{"compound": "La5Sn2Ge", "space_group": "Pbam, #55", "method": "r2SCAN+rVV10", "calculated Eg [eV]": 0.00}
{"compound": "CaIrGaAl", "space_group": "C2/m, #12", "method": "HSE06", "calculated Eg [eV]": 0.00}
{"compound": "MgZnTe2", "space_group": "I-42d", "method": "HSE06", "calculated Eg [eV]": 2.70}
{"compound": "Ni3Cu2Ga", "space_group": "P-3m1", "system": "(11-20) surface, 7.9 Å film", "method": "LDA", "calculated Eg [eV]": 0.00}
{"compound": "SrYSe2F", "space_group": "P4/nmm, #129", "system": "(101) surface plane, 7.8 Å thick layer", "method": "HSE03", "calculated Eg [eV]": 1.98}
{"compound": "Ga2AlP3", "space_group": "Cc", "system": "(010) surface, 5.8 Å film", "method": "vdW-DF-cx", "calculated Eg [eV]": 0.52}
{"compound": "Mg5TiIr6", "space_group": "Immm, #71", "system": "(001) surface plane, 19.5 Å thick layer", "method": "PBEsol", "calculated Eg [eV]": 0.00}
{"compound": "Ba3SrRh4Co4Sn8", "space_group": "I4mm, #107", "method": "HSE06", "calculated Eg [eV]": 0.00}
{"compound": "MgBe2P2", "space_group": "P-3m1, #164", "system": "(11-20) surface plane, 7.3 Å thick layer", "method": "HSEsol", "calculated Eg [eV]": 1.92}
{"compound": "Pt2Au", "system": "(0001) thin film, t_film ≈ 14 Å, surface ∥ parent {111}_cubic", "method": "HSE06", "calculated Eg [eV]": 0.00}
{"compound": "Ti4NbCN4", "space_group": "I4/mmm, #139", "method": "HSE06", "calculated Eg [eV]": 0.00}
{"compound": "ZrNiBi", "space_group": "Cmcm", "system": "sheet, 2 layers", "method": "HSE06+D3(BJ)", "calculated Eg [eV]": 0.00}
{"compound": "InAl3As3Sb", "space_group": "P3m1", "system": "(11-20) surface, 10.4 Å film", "method": "PBEsol", "remark": "doubtful: a label or description may not fit the structure that was computed", "calculated Eg [eV]": 1.03}
{"compound": "LaCo2Zn5", "space_group": "Immm, #71", "system": "(010) surface plane, 3.6 Å thick layer", "method": "HSE12s", "calculated Eg [eV]": 0.00}
{"compound": "Ca3Zn", "space_group": "Pnma, #62", "system": "(010) surface plane, 14.9 Å thick layer", "method": "vdW-DF-cx", "calculated Eg [eV]": 0.00}
{"compound": "SrCa3MgZn3", "space_group": "Fmmm, #69", "method": "WC", "calculated Eg [eV]": 0.00}
{"compound": "Cd2STe", "space_group": "Pmn2_1, #31", "method": "PBEsol+D3", "calculated Eg [eV]": 0.26}
{"compound": "CdGeO3 perovskite", "space_group": "Pnma", "method": "mTASK", "calculated Eg [eV]": 2.73}
{"compound": "Ba2MgAu6Si", "space_group": "R-3m, #166", "method": "HSEsol", "calculated Eg [eV]": 0.00}
{"compound": "YAgAl", "space_group": "P-6m2, #187", "system": "(11-20) surface plane, 4.6 Å thick layer", "method": "HSE06", "calculated Eg [eV]": 0.00}
{"compound": "Zr4TaN4", "space_group": "I4/m, #87", "method": "HSE06", "calculated Eg [eV]": 0.00}
{"compound": "Pd3Cu", "space_group": "P6_3/mmc, #194", "system": "(0001) surface plane, 8.9 Å thick layer", "method": "rMS-RPBEl", "calculated Eg [eV]": 0.00}
{"compound": "Ca3Ag2Zn7", "space_group": "R-3m", "method": "PBEsol", "calculated Eg [eV]": 0.00}
{"compound": "Sc3Rh", "space_group": "Pnma, #62", "system": "(001) surface plane, 9.0 Å thick layer", "method": "HSE06", "calculated Eg [eV]": 0.00, "measured": "bulk Sc3Rh (phase not stated): band gap = 0 eV (a metal, no gap)"}